Simulation summary

Crystal  Symmetry  Method  Remark  Result
Ti8Zn2CaO19  P1, no. 1  r2SCAN  -  average Bader volume of Ca 12.2 Å^3; average Bader volume of Zn 9.5 Å^3; average Bader volume of Ti 6.9 Å^3; average Bader volume of O 12.6 Å^3
IrSr3Ba  Pmn2_1, no. 31  r²SCAN+rVV10  -  Ba-5d N(EF) per eV per Ba atom 0.77; Sr-4d N(EF) per eV per Sr atom 0.51; Ir-5d N(EF) per eV per Ir atom 0.14
HoNiSn  Pnma  r2SCAN  -  compression modulus 100 GPa
ScLa3Ba3Te8  R-3m, no. 166  r²SCAN+rVV10  -  free-carrier plasma energy without interband screening 2.46 eV; lowest plasmon energy 1.02 eV; transparency window width above the plasmon energy 0.40 eV; solar absorptance of an opaque sample 75 %; T_lum (film thickness 10 nm) 81 %; width of the energy range where the principal components of Re ε differ in sign 0.00 eV
Nd2Cu(SO4)2(TeO3)2  P-1  r2SCAN  4f levels left out; 4f moments left out  linear pressure coefficient of Eg 42.5 meV/GPa; computed change in band gap per unit volumetric strain -2.11 eV; computed change in the smallest direct energy gap per unit volumetric strain -2.08 eV; volume scaling exponent of the magnetic moment -0.05; incompressibility K 49.7 GPa
NaInW2O8  P2/c  HSE06  -  computed direct band gap 4.82 eV; computed electronic band gap Eg with SOC included 4.76 eV; computed lowest direct energy gap with spin–orbit effects 4.79 eV
YCu4Ge2  P42/mnm  r2SCAN  -  Y-4d N(EF) per eV per Y atom 0.58; Cu-3d N(EF) per eV per Cu atom 0.15; Ge-4s N(EF) per eV per Ge atom 0.035; Ge-4p N(EF) per eV per Ge atom 0.58
MnH2I2  C2/m, no. 12  r²SCAN+U+rVV10 shifted to the HSE06 gap  -  direct absorption edge (α = 1 μm⁻¹) 4.44 eV; computed onset energy in excess of the band gap Eg 1.17 eV; direct absorption edge (α = 10 μm⁻¹) 4.55 eV; 589 nm absorption coefficient due to k-conserving transitions 0.00 per μm; ideal solar cell efficiency for a 0.5 μm thick absorber with direct absorption only 0.0 %